Calculated properties

## H interstitial in amorphous In-Ga-O (In:Ga = 1:1)
DFT-HSE06 results
remark: a learned potential made the glass; not checked against measurements; the RPA puts such levels lower in energy
site-to-site standard deviation of the charge transition level ε(+1/-1) with the -1 state restricted to the hydride: 0.16 eV

## N-doped amorphous In-Zn-O (one N_O, In:Zn = 1:1)
DFT-r2SCAN results
remark: a learned potential made the glass; not checked against measurements, and a related check on crystals missed
standard deviation of the ε(+1/-1) transition level across defect sites: 0.20 eV
site-to-site standard deviation of the charge transition level ε(+1/-1) relative to the VBM: 0.25 eV

## interstitial H in amorphous In-Ga-Zn oxide (In:Ga:Zn = 5:1:6)
DFT-HSE06 results
remark: a learned potential made the glass; not checked against measurements; the RPA puts such levels lower in energy
site-to-site standard deviation of the charge transition level ε(+1/-1) with the -1 state restricted to the hydride: 0.16 eV

## V_O defect in amorphous In-Ga-Zn oxide, In/Ga/Zn = 2/1/1
DFT-HSE06 results
remark: a learned potential made the glass; not checked against measurements; the RPA puts such levels lower in energy; some of its traps are shallow in r2SCAN, and may ionise in a larger cell
standard deviation of the ε(+2/0) transition level across defect sites: 0.35 eV
standard deviation over sites of the transition level ε(+2/0), including any exothermic hop at each charge: 0.32 eV
SD over sites of the +2/0 charge transition level, without a site change between charge states: 0.30 eV

## H interstitial in 1:4:1 (In:Ga:Zn) amorphous In-Ga-Zn oxide
DFT-HSE06 results
remark: a learned potential made the glass; not checked against measurements; the RPA puts such levels lower in energy
site-to-site standard deviation of the charge transition level ε(+1/-1) with the -1 state restricted to the hydride: 0.26 eV

## substitutional H on an O site in amorphous indium zinc oxide (In/Zn = 1/3)
DFT-HSE06 results
remark: a learned potential made the glass; not checked against measurements; the RPA puts such levels lower in energy; some of its traps are shallow in r2SCAN, and may ionise in a larger cell
standard deviation of the ε(+1/-1) transition level across defect sites: 0.26 eV
standard deviation over sites of the transition level ε(+1/-1), including any exothermic hop at each charge: 0.26 eV

## substitutional H on an O site in amorphous gallium zinc oxide (Ga/Zn = 1/5)
DFT-HSE06 results
remark: a learned potential made the glass; not checked against measurements; the RPA puts such levels lower in energy; some of its traps are shallow in r2SCAN, and may ionise in a larger cell
standard deviation of the ε(+1/-1) transition level across defect sites: 0.21 eV
standard deviation over sites of the transition level ε(+1/-1), including any exothermic hop at each charge: 0.21 eV

## Cl on O's site in amorphous In-Ga oxide (In:Ga = 3:1)
DFT-HSE06 results
remark: a learned potential made the glass; not checked against measurements; some sites trap no further electrons; some of its traps are shallow in r2SCAN, and may ionise in a larger cell
standard deviation of the ε(+1/-1) transition level across defect sites: 0.41 eV

## substitutional nitrogen impurity (N_O) in low-density (4.75 g cm⁻³) amorphous InGaZnO₄
HSE06 (relaxed in HSE06) results
remark: a learned potential made the glass; not checked against measurements, and a related check on crystals missed
standard deviation of the ε(+1/-1) transition level across defect sites: 0.19 eV
standard deviation of the ε(+1/0) transition level across defect sites: 0.44 eV
standard deviation of the ε(0/-1) transition level across defect sites: 0.27 eV
site-to-site standard deviation of the charge transition level ε(+1/-1) relative to the VBM: 0.26 eV
site-to-site standard deviation of the charge transition level ε(+1/0) relative to the VBM: 0.45 eV
site-to-site standard deviation of the charge transition level ε(0/-1) relative to the VBM: 0.34 eV

## O-site N dopant in a-In₂O₃
HISS results
remark: a learned potential made the glass; not checked against measurements, and a related check on crystals missed; a single hole may be bound too weakly
standard deviation of the ε(+1/0) transition level across defect sites: 0.42 eV
standard deviation of the ε(0/-1) transition level across defect sites: 0.50 eV
site-to-site standard deviation of the charge transition level ε(+1/0) relative to the VBM: 0.43 eV
site-to-site standard deviation of the charge transition level ε(0/-1) relative to the VBM: 0.50 eV

## O interstitial in amorphous In-Zn-O (In:Zn = 1:2)
DFT-HSE06 results
remark: a learned potential made the glass; not checked against measurements, and a related check on crystals missed
standard deviation of the ε(0/-2) transition level across defect sites: 0.25 eV
site-to-site standard deviation of the charge transition level ε(0/-2) relative to the VBM: 0.23 eV

## H interstitial in 5:1:3 (In:Ga:Zn) amorphous In-Ga-Zn oxide
HISS results
remark: a learned potential made the glass; not checked against measurements
site-to-site standard deviation of the charge transition level ε(+1/-1) with the -1 state restricted to the hydride: 0.22 eV

## N-doped amorphous In-Ga-O (one N_O, In:Ga = 1:2)
HSE06 (relaxed in HSE06) results
remark: a learned potential made the glass; not checked against measurements, and a related check on crystals missed
standard deviation of the ε(+1/-1) transition level across defect sites: 0.21 eV
standard deviation of the ε(+1/0) transition level across defect sites: 0.47 eV
standard deviation of the ε(0/-1) transition level across defect sites: 0.59 eV
site-to-site standard deviation of the charge transition level ε(+1/-1) relative to the VBM: 0.23 eV
site-to-site standard deviation of the charge transition level ε(+1/0) relative to the VBM: 0.50 eV
site-to-site standard deviation of the charge transition level ε(0/-1) relative to the VBM: 0.57 eV

## V_O filled by two H in amorphous In-Ga-Zn-O, In:Ga:Zn = 3:2:1
DFT-HSE06 results
remark: a learned potential made the glass; not checked against measurements; the RPA puts such levels lower in energy
standard deviation of the ε(+2/0) transition level across defect sites: 0.18 eV
standard deviation over sites of the transition level ε(+2/0), including any exothermic hop at each charge: 0.24 eV

## H interstitial in 1:1:2 (In:Ga:Zn) amorphous In-Ga-Zn oxide
DD-PBE0 results
remark: a learned potential made the glass; not checked against measurements
site-to-site standard deviation of the charge transition level ε(+1/-1) with the -1 state restricted to the hydride: 0.20 eV